Computed values

r2SCAN+rVV10 run on substitutional Hf on the Mo site next to S vacancy in freestanding 2H-MoS2 monolayer (remark: such values missed their lab check) finished: transition level above valence band (-1/-2) = 1.71 eV, transition level below conduction band (-1/-2) = 0.06 eV, transition level relative to the vacuum level (-1/-2) = -4.45 eV
scalar-relativistic r2SCAN run on isolated neutral F–Xe diatomic system, putative electronic ground state finished: highest occupied orbital energy (1.8 Å apart) = -5.51 eV, highest occupied orbital energy (2 Å apart) = -6.69 eV, highest occupied orbital energy (2.2 Å apart) = -7.72 eV
ωB97X-D3(BJ) run on gaseous MoCl4(NEt2)⁺, singlet, cation of: tetrachloro(diethylamido)molybdenum (remark: the ion is at best metastable) finished: zero-point energy = 3.985 eV
PBEsol run on polar orthorhombic (Pca21) Hf0.25Zr0.75O2 with Ca on 3.12% of the cation sites and compensating vacancies on 1.56% of the O sites, unstressed, one Zr24Hf7CaO63 special quasi-random structure, single-domain, long axis labelled 1, positive 3 along the polarization relative to the fluorite parent phase (remark: not checked against measurements) finished: piezoelectric constant e33 = -1.34 C/m², piezoelectric constant e31 = -1.25 C/m², piezoelectric constant e32 = -1.64 C/m², piezoelectric constant e15 = -0.20 C/m², piezoelectric constant e24 = 0.71 C/m²
r2SCAN run on O-site N dopant in a-InGaZnO4 (270 K/ps quench), O site originally coordinated by Ga (1.88 Å), two In (2.08 and 2.36 Å) and Zn (2.28 Å) (remark: a learned potential made the glass; not checked against measurements, and a related check on crystals missed; one site in one model) finished: reaction energy of filling the O vacancy (negative if favourable) (from ½N2, charge 0 when empty and -1 when filled, Fermi level at the conduction band minimum) = 0.64 eV, reaction energy of filling the O vacancy (negative if favourable) (from ½N2, charge +2 when empty and -1 when filled, Fermi level at the conduction band minimum) = 0.46 eV
r2SCAN-D4//ωB97X-D3(BJ) run on the gas-phase ion-pair formation e⁻ + AsH2(OtBu) → AsH(OtBu)⁺ + H⁻ + e⁻ (remark: not checked against measurements) finished: thermochemical threshold energy at 0 K = 9.69 eV
PBE0-D3(BJ)/SMD//B3LYP-D4 with 12 explicit outer waters run on NbO(OH)3(H2O)2 + C2H8O7P2 = NbO(C2H6O7P2)(OH)(H2O)2 + 2 H2O (aqueous), ligand, in any protonation state: 1-hydroxyethane-1,1-diphosphonate (remark: not checked against measurements, and ωB97M-V/SMD's mean absolute error on binding constants is 1.8 log units; a species often fell apart among outer waters) finished: log10 of the equilibrium constant at 25 °C = 10.6
r2SCAN+rVV10//rev-vdW-DF2 run on H loss from cyclo[C(CH2CH3)CH2CH2CH2CH]* to the surface, giving cyclo[C(CH2CH3)CH2CH2CHCH]* + H*, on Rh(111) (remark: the same calculation in rev-vdW-DF2 missed its lab check; the slab's lower magnetic state isn't used) finished: activation barrier from the adsorbed reactant = 0.30 eV, energy of the transition state relative to the gas-phase reactant = -1.52 eV
optB88-vdW//rev-vdW-DF2 run on the reaction Ti(N(CH3)2)2Cl* + Al(CH3)3Cl* → Ti(N(CH3)2)2(CH3)Cl* + Al(CH3)2Cl* on Al-terminated Al3Ti(110) (remark: this method puts whole depositions too far uphill; an adsorbate has partly split) finished: reaction energy (each species adsorbed separately) = -0.10 eV
harmonic transition-state theory on rev-vdW-DF2 run on H atom transfer from adsorbed CH3CH to the Al-terminated θ-CuAl2(001) surface, leaving CH2CH* (remark: this method missed its lab check on barriers) finished: log10 of the forward rate constant in s⁻¹ (200 °C) = -1.1, log10 of the forward rate constant in s⁻¹ (300 °C) = 1.3, log10 of the forward rate constant in s⁻¹ (400 °C) = 2.9, log10 of the backward rate constant in s⁻¹ (300 °C, per site at unit coverages) = 2.5
LDA run on tetragonal (P42/nmc) Hf0.5Zr0.5O2 with Mg on 9.38% of the cation sites and compensating vacancies on 4.69% of the O sites, stress-free, one quasi-random Zr15Hf14Mg3O61 cell (remark: not checked against measurements) finished: mean optical permittivity = 5.15
DD-PBE0 run on amorphous indium zinc oxide (2:1 In:Zn) with one O replaced by F, at an O site originally bonded to Zn at 1.87 Å, In at 2.04 Å, Zn at 2.05 Å, Fermi level at the conduction band minimum, against ½F2 and ½O2 (remark: a learned potential made the glass; not checked against measurements; one site in one model) finished: formation energy (charge +1) = -1.27 eV
r2SCAN+rVV10 run on SiO2 (amorphous, densified), one Ar atom, most favorable site in one cell, center to nearest glass atom 2.99 Å before insertion, shortest contact after insertion 3.03 Å for Ar–O, no thermal motion (remark: the glass is a bond-switching model) finished: Bader charge of Ar = 0.00 e, largest displacement of an atom of the glass = 0.06 Å, strain energy of the glass = 0.01 eV
r2SCAN-D4//PBE0-D3(BJ) run on gas-phase reaction SeEt2 → SeHEt + C2H4 (remark: not checked against measurements) finished: reaction enthalpy at 298 K = 98.9 kJ/mol
rev-vdW-DF2 on r2SCAN+rVV10 geometries run on individual Ca atom on a free-standing graphene membrane with one C vacancy, its 3 undercoordinated neighbours replaced by N (remark: not checked against measurements) finished: barrier to pass through the sheet from where it lands = 5.26 eV
r2SCAN+rVV10 run on a-MoO3 surface (4.1 OH nm⁻²) representing the native oxide of molybdenum, reaction O-H* + Mo(NMe2)4 → O-Mo(NMe2)3* + HNMe2 (Mo(NMe2)4 = tetrakis(dimethylamido)molybdenum), cell footprint 1.46 nm² (remark: a structure isn't fully relaxed; an unconfirmed saddle; one patch of a glass that a learned potential made) finished: Bader charge of the reacting O atom at the transition state = -1.16 e, Bader charge of the reacting H atom at the transition state = 0.58 e, Bader charge of the reacting Mo atom at the transition state = 2.40 e, Bader charge of the reacting N atom at the transition state = -1.15 e